First-principles data

orthorhombic SSe$_{3}$SnZr (#31) | r2SCAN+rVV10 | field gradient Vzz (Zr): -2.67 ×10²¹ V/m² | field gradient's asymmetry (Zr): 0.50 | quadrupole coupling size (Zr): 11.3 MHz | highest NQR line (Zr): 3.26 MHz | field gradient Vzz (Sn): 3.05 ×10²¹ V/m² | field gradient's asymmetry (Sn): 0.28